Computed values

- CrCdInF6 [P312, No. 149]: LDA+U magnetization M 0.3 μ_B/atom
- PdMn7 [Fm-3m]: HSE06 (remark: doubtful: the cells may be in different spin or electronic states, so their differences needn't come from the stated change) magnetization M 3.2 μ_B/atom